Computed values

optB88-vdW on rev-vdW-DF2 geometries gives an ordered monolayer of the alcohol C18H38O (R-OH → RO* + ½ H2, R = octadecyl) on unmodified copper (111) (remark: not checked against measurements; a small difference, which magnifies errors) a reaction energy per added molecule (on going from 3.64 to 4.55 per nm², negative if favourable) of -2.5 eV and a reaction energy per added molecule (on going from 4.55 to 5.21 per nm², negative if favourable) of -1.4 eV.
r2SCAN+rVV10 gives an inhibitor layer of hexamethyldisilazane (bound by SiMe3(NHSiMe3) → Si2C6H18N* + ½ H2) on bare W(110) slab (supercell area of 1.48 nm²) (remark: this method missed its lab check on layers' densities and losses) a reaction energy per added molecule (from 0 to 0.7 per nm²) of -1.58 eV and a reaction energy per added molecule (from 0.7 to 1.3 per nm²) of -1.44 eV.
optB88-vdW//r2SCAN+rVV10 gives an inhibitor layer of trimethoxy(propyl)silane (bound by Si(nPr)(OMe)3 + H* → SiC5H13O2* + CH4O) on SiOCH model surface of methylated a-SiO$_2$ (2.8 Si-CH$_3$/nm², 1.4 OH/nm²) (supercell area of 1.45 nm²) (remark: r2SCAN+rVV10 missed its lab check on layers' densities and losses; another form might fill its gaps; one patch of a glass that a learned potential made; the slab may have a lower form; this layer may not form) a reaction energy per added molecule (from 0 to 0.7 per nm²) of -0.93 eV and a reaction energy per added molecule (from 0.7 to 1.4 per nm²) of 0.47 eV.
r2SCAN+rVV10 predicts that an inhibitor layer of hexanethiol (bound by HexSH + OH* → C6H13S* + H2O) on a-HfO$_2$ (6.7 OH/nm²) (supercell area of 1.19 nm²) (remark: this method missed its lab check on layers' densities and losses; one patch of a glass that a learned potential made) has a reaction energy per added molecule (from 0 to 0.8 per nm²) of -0.38 eV, a reaction energy per added molecule (from 0.8 to 1.7 per nm²) of -0.33 eV, a reaction energy per added molecule (from 1.7 to 2.5 per nm²) of 0.13 eV and a reaction energy per added molecule (from 2.5 to 3.3 per nm²) of -0.09 eV.